At the HSE06 level, a substitutional N impurity at the O site (NO) in triclinic Bi₇Ta₃O₁₈ (P1) (1a (0.12, 0.51, 0.43)) shows a transition level above valence band (+1/-1) of 0.93 eV and a transition level below conduction band (+1/-1) of 2.73 eV.

At the r²SCAN+rVV10 with HSE06 band edges level, a substitutional Zr impurity at the Y site (ZrY) in Y₂MgSe₄ spinel (remark: further charges may be stable) shows a transition level above valence band (+1/0) of 1.72 eV and a transition level below conduction band (+1/0) of 0.45 eV.

At the HSE06 level, a substitutional Mg impurity at the Sc site (MgSc) in trigonal Sc₄In₂O₉ (P-3c1) (Wyckoff 4d, x = 1/3, y = 2/3, z = 0.31) (remark: further charges may be stable) shows a transition level above valence band (0/-1) of 0.67 eV and a transition level below conduction band (0/-1) of 4.76 eV.

At the DD-RSH-CAM level, a Cd-on-Te antisite defect (CdTe) in orthorhombic ordered Mg₀.₅Cd₀.₅Te (Pmn2₁) (remark: further charges may be stable) shows a transition level above valence band (+2/0) of 1.62 eV, a transition level below conduction band (+2/0) of 1.28 eV, a transition level above valence band (0/-1) of 2.39 eV and a transition level below conduction band (0/-1) of 0.52 eV.